Simulation summary

| Formula | Symmetry | System | Theory | Remark | Result | expt. |
|---|---|---|---|---|---|---|
| PtGe<sub>2</sub> | Pnnm | - | r²SCAN+SOC | - | computed electronic band gap 0.00 eV | band gap 0 eV (metallic, no gap) |
| MgCdSSe | P3m1 | - | HSE06 hybrid DFT | - | computed electronic band gap 2.23 eV | - |
| α-TiPd | - | -1.2% equibiaxial strain in (100) | BEEF-vdW | - | density of states within about 0.2 eV of the Fermi energy 1.297 states/eV per atom; mean Fermi speed 2.870 10⁵ m/s; E<sub>strained</sub> − E<sub>unstrained</sub> 3.611 meV per atom; half-trace of the in-plane stress tensor (compression negative) -2.719 GPa | - |
| Hf<sub>2</sub>TaVS<sub>4</sub>Se<sub>4</sub> | C2/m | - | MS0 | doubtful: it includes the strain energy of another functional's geometry | E<sub>form</sub> -1.16 eV per atom | - |
| BaIrNiCu | R3m | - | DFT (PBEsol) | - | B<sub>0</sub> 89 GPa | - |
| AlB<sub>3</sub>P<sub>2</sub>Bi<sub>2</sub> | Cmm2 | - | HSE06 hybrid DFT | - | computed electronic band gap 0.00 eV | - |
| Pb4SnSe2Te3 | R3m | -4.5% biaxial strain in the (0001) plane, other dimensions held | r2SCAN meta-GGA | - | ⟨d<sub>NN</sub>⟩ 3.061 Å; shortest Sn–X distance (X in the first shell) 3.076 Å; longest Sn–neighbour distance in the first coordination sphere 3.082 Å | - |
| ZrNi2Cd3 | P6/mmm | - | r2SCAN meta-GGA | - | density of states within about 0.2 eV of the Fermi energy 0.724 states/eV per atom | - |
| AgNiSb<sub>2</sub> | P-3m1 | - | r2SCAN meta-GGA | - | E<sub>form</sub> -0.10 eV per atom | - |
| rhombohedral Bi | R-3m | +3% uniaxial strain along [1-100] | HSE06 hybrid DFT | - | frequency of the lowest Γ-point optical mode (negative values denote imaginary frequencies) 80.84 cm-1 | - |
| VGa | Cmcm | - | PET-OMat-S (machine-learned potential) | - | E<sub>form</sub> -0.12 eV per atom | - |
| Sc<sub>2</sub>Al<sub>2</sub>AsS<sub>3</sub> | Imm2 | - | DFT (PBEsol) | - | longitudinal wave speed c<sub>L</sub> in a polycrystal 5.684 km/s; transverse elastic wave velocity in the polycrystal 2.988 km/s; Debye temperature from elastic constants 382.1 K | - |
| SrMg<sub>2</sub>Au | Cmcm | - | PBEsol+U | - | density of states within about 0.2 eV of the Fermi energy 0.587 states/eV per atom | - |
| ordered Mg<sub>0.8</sub>Hg<sub>0.2</sub>O | C2/m | - | r2SCAN meta-GGA | - | CBM effective mass 0.34 m_0 | - |
| CsScCdCl<sub>6</sub> | P312 | - | HSE06 hybrid DFT | - | cell volume per atom 34.1 Å³/atom | - |
| GeSiCSn | Cc | - | PET-MAD-S 1.6+D3(BJ) (machine-learned potential) | - | cell volume per atom 17.6 Å³/atom | - |
| Na<sub>2</sub>GeN<sub>2</sub> | I4/mmm | +0.75% equibiaxial strain in (100) | DFT (PBEsol) | - | computed direct gap E<sub>g</sub>,dir 0.551 eV | - |
| TiGaSi | Cmcm | +2.4% equibiaxial strain in (001) | SevenNet-0 (machine-learned potential) | without LO-TO splitting | highest-frequency Γ mode without LO–TO splitting 332 cm-1 | - |
| Ti<sub>2</sub>SnS<sub>5</sub>Se | P3m1 | - | optB88-vdW | - | cell volume per atom 21.3 Å³/atom | - |
| AuTlI4 | C2/m | - | HISS+SOC | - | computed electronic band gap 1.04 eV | - |
| Pb<sub>2</sub>TiNbO<sub>6</sub> | P4/mmm | -1% equibiaxial strain in (001) | PBEsol+DMFT | - | computed electronic band gap 0.00 eV | - |
| Ba<sub>2</sub>Ca<sub>2</sub>O<sub>2</sub>SeTe | P3m1 | - | r2SCAN meta-GGA | - | E<sub>form</sub> -2.42 eV per atom | - |
| ordered HfSe<sub>0.5</sub>S<sub>0.5</sub> | Imma | - | r2SCAN meta-GGA | - | cell volume per atom 18.9 Å³/atom | - |
| Ra<sub>4</sub>SbP<sub>3</sub>H<sub>4</sub> | R3m | - | r2SCAN meta-GGA | - | E<sub>form</sub> -0.76 eV per atom | - |